PBE run on NaAgSc₂Te₂Se₂ [P4/mmm, tetragonal] finished: DOS within ~0.2 eV of E_F = 0.263 states/eV per atom
SCAN run on Ag₂PdSn [P3m1, trigonal] (remark: doubtful: it includes the strain energy of another functional's geometry) finished: enthalpy of formation = 0.0 eV/atom
PET-MAD-S 1.6 (machine-learned potential) run on vacancy-ordered double perovskite cesium hexaiodostannate(IV) finished: bulk modulus B = 10 GPa
PBEsol run on Fe₃Co₃Cd₂C₂ [P4mm, tetragonal] finished: enthalpy of formation = 0.1 eV/atom
PBEsol run on Ca₂Cd₂AlAs [P6̄, hexagonal], biaxially strained by -1% in the (0001) plane finished: strain component in the direction normal to (0001) = 0.930 %
RPBE run on vacancy-ordered double perovskite caesium hexachloroplumbate(IV), uniaxial strain ∥ [111]: +2.25% finished: average electron effective mass = 0.70 m_0
PBE run on wurtzite indium(III) arsenide (remark: doubtful) finished: second-order elastic constant C44 = 20.62 GPa, Poisson's ratio (Hill) = 0.288, empirical-model Hv = 3.665 GPa, isotropic aggregate V_P = 3.903 km/s, transverse elastic wave velocity in the polycrystal = 2.131 km/s, Debye temperature from elastic constants = 229.1 K; vs experiment: InAs (F-43m): Poisson's ratio 0.3, Knoop hardness 380 kgf/mm², or 3.73 GPa (25 g load, orientation-dependent), longitudinal speed of sound 4.28 km/s, transverse speed of sound 2.35 km/s, Debye temperature 249 K (bulk value)
PET-MAD-S 1.6 (machine-learned potential) run on Si₅C₃Ge₂ [Imm2, orthorhombic] finished: bulk modulus B = 140 GPa